Calculations on the isolated neutral Ba–W diatomic system (lowest state found, V(r)/(Z_1Z_2e²/4πε_0r)) with scalar-relativistic r²SCAN (remark: not checked against measurements) yield a Coulomb screening factor for atoms 0.9 Å apart of 0.00752, a Coulomb screening factor for atoms 1 Å apart of 0.00530 and a Coulomb screening factor for atoms 1.1 Å apart of 0.00374.

With HSE06 ΔSCF, we obtain for a Hf atom (bonded to 6 O at 2.02 to 2.29 Å; 2.2 Å from the defect's centre; 5.0 Å into the amorphous HfO2 from the interface) at an O vacancy (charge +2; 5.8 Å into the amorphous HfO2 from the interface) in a stack of a-HfO2 on a-InGa3Zn2O8 (remark: atoms' shifts narrowly missed their lab check; one small model of the interface; the frozen core made Hf's shifts 21% too large in test molecules) a change in the same atom's Hf 4f binding energy on introducing the defect of 0.59 eV.

Calculations on a rearranged form of bare monoclinic HfO2(001), after replacing 5.7 O per nm² by 2 Br each (1.05 nm² cell) with r²SCAN+rVV10 (remark: a rebuilt layer, which a real surface needn't reach; from a provisional projection) yield an average Hf-O back-bond ICOHP before surface modification (bonds that stay intact, surface Hf that receives 2 added Br) of -4.54 eV and a ⟨ICOHP⟩ of intact Hf–O backbonds, after modification, surface Hf with 2 added Br of -5.30 eV.

With PBEsol on HSE06 geometries, we obtain for a Ga vacancy defect next to W replacing In in IGZO in P2/m (Ga and Zn ordered in rows, charge +2, spin 1, on the In site with 6 O at a mean 2.19 Å, about C1 symmetry, nucleus: O with 2 Zn at 1.96 to 1.97 Å and 1 Ga at 2.16 Å, with the most spin) an isotropic ¹⁷O HFCC of -11.2 MHz, a ¹⁷O dipolar hyperfine coupling T (A∥ = a_iso + 2T) of -44.4 MHz, an e²qQ/h for ¹⁷O of -8.52 MHz and a Voronoi spin population of the atom of 0.617 electrons.